DFT results

Heusler SnNi2Li
functional: DFT-r2SCAN
magnetic moment: 0.00 μB/atom

FrCuCl3 (francium copper chloride) in I4/mcm
functional: r2SCAN+rVV10
magnetic moment: 0.00 μB/atom

LaHf2TaN5 in Cmcm
functional: DFT-PBE
magnetic moment: 0.00 μB/atom

RbCoF4 in P-62m
functional: r2SCAN+U
magnetic moment: 0.00 μB/atom

K2Be5H12 (potassium beryllium hydride) in C2
functional: DFT-r2SCAN
magnetic moment: 0.00 μB/atom

Mg2Zr2Nb in I4/mmm
functional: DFT-r2SCAN
magnetic moment: 0.00 μB/atom

Hg3Cs2I6Br2 in Cm
functional: DFT-r2SCAN
magnetic moment: 0.00 μB/atom

Fe2P2O7 (iron(II) diphosphate) in C2/c
functional: r2SCAN+U
magnetic moment: 0.00 μB/atom

LaCdZn3 in Cmcm
functional: DFT-r2SCAN
magnetic moment: 0.00 μB/atom

AuLa2N2Br in Cmmm
functional: DFT-r2SCAN
magnetic moment: 0.00 μB/atom

scheelite-type thorium orthogermanate
functional: DFT-HSE06
magnetic moment: 0.00 μB/atom

Ag2CrReO6 in R-3
functional: r2SCAN+U
magnetic moment: 0.00 μB/atom

3R-silver nickel oxide in R-3m
functional: DFT-PBE
magnetic moment: 0.00 μB/atom

CaPtGe3 in I4mm
functional: DFT-r2SCAN
magnetic moment: 0.00 μB/atom

ZrAs2 (zirconium diarsenide) in Pnma
functional: DFT-PBE
magnetic moment: 0.00 μB/atom

KCdSb (potassium cadmium antimonide) in P4/nmm
functional: r2SCAN+rVV10
magnetic moment: 0.00 μB/atom